First-principles data

| crystal | symmetry | system | theory | remark | result |
|---|---|---|---|---|---|
| gaseous AsMe2(SiMe3) | - | name: dimethyl(trimethylsilyl)arsine | ωB97X-D3(BJ) | - | Hirshfeld charge on the As atom 0.04 e; Hirshfeld charge on each methyl ligand -0.04 e; Hirshfeld charge on the trimethylsilyl ligand 0.05 e |
| polar orthorhombic (Pca21) HfO$_{2}$ with La on 6.25% of the cation sites and compensating vacancies on 1.56% of the O sites | - | lattice-matched to the polar phase's (111) plane under -3% biaxial strain, own minimum-energy orientation, cation disorder from a single Hf$_{30}$La$_{2}$O$_{63}$ SQS | HSE06 on r2SCAN+rVV10 geometries | not checked against measurements | highest filled level relative to the polar Pca21 film's (aligned at the anions) -0.01 eV; lowest empty level relative to the polar Pca21 film's (aligned at the anions) 0.01 eV |
| gas-phase silylation NiCp(NO) + SiH4 → Ni(SiH3)(NO) + CpH | - | - | transition-state theory with Eckart tunneling on ωB97M-V//ωB97X-D3(BJ) | not checked against measurements; spin-contaminated | log10 of the reaction probability per collision (100 °C, high-pressure limit) -24.9; log10 of the reaction probability per collision (200 °C, high-pressure limit) -20.1; log10 of the reaction probability per collision (300 °C, high-pressure limit) -16.9; log10 of the reaction probability per collision (400 °C, high-pressure limit) -14.7 |
| Cr-doped antipolar orthorhombic Pbca Hf$_{0.5}$Zr$_{0.5}$O$_{2}$ with 12.5% Cr on the cation sites and 3.12% charge-compensating O vacancies on the O sites | - | stress-free, Hf$_{14}$Zr$_{14}$Cr$_{4}$O$_{62}$ SQS supercell, one configuration | r2SCAN meta-GGA | not checked against measurements | shortest edge of the pseudocubic cell 5.022 Å; middle edge of the pseudocubic cell 5.046 Å; longest edge of the pseudocubic cell 5.201 Å |
| amorphous Ga-Zn oxide (Ga:Zn = 5:1) | - | O atom (bonded to 3 Ga; to 4 Ga without the defect; 3.84 Å from the defect) at interstitial H (charge +1; as a hydroxyl; nearest metals Ga at 2.4 Å, Ga at 2.4 Å, Ga at 2.4 Å, Ga at 2.5 Å and Ga at 2.9 Å) | LAK on r2SCAN geometries | such values missed their lab check; a learned potential made the glass | quadrupole coupling C_Q of ¹⁷O 3.92 MHz |
| HfC (hafnium carbide) | Fm$\bar{3}$m | antimony diffusion via vacancies, substituting for Hf, as a complex with a vacant Hf site | RPBE on r2SCAN geometries | not checked against measurements | solute-vacancy binding energy (positive if they attract) 2.15 eV |
| monoclinic ZrO$_{2}$ | - | Mo$_\text{Zr}$, energetically preferred configuration in each charge state | HSE06 hybrid DFT | not checked against measurements | relaxation volume (charge 0) -3.7 Å³ |
| zinc-blende GaAs | F$\bar{4}$3m | Te$_\text{As}$-Zn$_\text{Ga}$, charge 0, atom: As with 1 Zn at 2.41 Å and 3 Ga at 2.43 Å, 2.4 Å from the defect | r2SCAN meta-GGA | - | Bader charge of As (ground state) -0.68 e; change in the Bader charge of As (from the perfect crystal) -0.01 e |